DFT results

At the HSE06 level, a •N≡Ga3 dangling bond with an added F, near the interface of Al2SiO5 on GaN(0001) (1.2 Å into the GaN from interface 2, the N face, (000-1), of GaN against Al2SiO5) (remark: one site in one model; one charge is only metastable; a lower structure may be missing; the carrier is trapped on other atoms nearby; this method missed its lab check) shows an ε(+2/+1) − E_VBM, GaN of -0.01 eV.
At the HISS level, an N vacancy with added H near the interface of SiO2 on the polar faces of GaN (1.3 Å into the GaN from interface 1, the Ga face, (0001), of GaN against SiO2) (remark: one site in one model; the passivant doesn't stay bonded at the defect; includes a wider rearrangement of the stack; its depth differs with its charge; the same calculation in HSE06 missed its lab check) shows an ε(+4/+2) − E_VBM, GaN of 1.70 eV.
At the r2SCAN level, an interstitial H atom near the interface of Si3N4 with GaN(1-100) (2.2 Å into the GaN from interface 2, bonded to 1 N at charge +1, bonded to 3 Ga at charge -1) (remark: one site in one model; one charge is only metastable; its rebonding leaves an atom further out short of a bond; the defect moves or rebonds away from this site; the H stays a proton, with its electrons on the stack's own atoms; the same calculation in HSE06 missed its lab check) shows an ε(+1/0) − E_VBM, GaN of 2.63 eV.
According to HSE06, V_Al near the interface of coherently strained Al0.25Ga0.75N on GaN(0001) (6.1 Å into the Al0.25Ga0.75N from interface 2, the N face, (000-1), of GaN against Al0.25Ga0.75N, at a site bonded to 4 N) (remark: one site in one model; a metastable level; a broken-symmetry spin state; this method missed its lab check) has an ε(+1/0) − E_VBM, GaN of 0.64 eV, an Ec − E(+1/0), GaN of 2.57 eV, an ε(+1/0) − E_VBM, Al0.25Ga0.75N of 0.91 eV and an Ec − E(+1/0), Al0.25Ga0.75N of 2.81 eV.
According to HISS, substitutional C on the Ga site near the interface of Al2O3 on GaN(0001) (3.3 Å into the GaN from interface 1, the Ga face, (0001), of GaN against Al2O3) (remark: one site in one model; includes a wider rearrangement of the stack; involves a charge at which the stack's own anions bond to each other; an unsure charge correction; the same calculation in HSE06 missed its lab check) has an ε(+4/+3) − E_VBM, GaN of 0.92 eV and an ε(+3/+1) − E_VBM, GaN of 1.97 eV.
At the HISS level, interstitial H near the interface of pseudomorphic Al0.5Ga0.5N on GaN(0001) (2.4 Å into the Al0.5Ga0.5N from interface 1, the Ga face, (0001), of GaN against Al0.5Ga0.5N, bonded to 1 N at charge +1, bonded to 1 Al + 2 Ga at charge -1) (remark: one site in one model; the same calculation in HSE06 missed its lab check) shows an ε(+1/-1) − E_VBM, GaN of 3.20 eV.
At the HSE06 level, a Ga-site vacancy close to the HfO2/GaN(0001) interface (6.1 Å into the GaN from interface 1, the Ga face, (0001), of GaN against HfO2, at a site bonded to 4 N) (remark: one site in one model; not converged with the cell's size; an unsure charge correction; this method missed its lab check) shows an ε(-1/-2) − E_VBM, GaN of 1.53 eV, an Ec − E(-1/-2), GaN of 1.68 eV, a thermodynamic charge-state transition energy (-1/-2) measured from the valence band top of amorphous HfO2 of 2.64 eV, a trap level (-1/-2) below EC of a-HfO2 of 2.91 eV, an ε(-2/-3) − E_VBM, GaN of 1.65 eV and an Ec − E(-2/-3), GaN of 1.56 eV.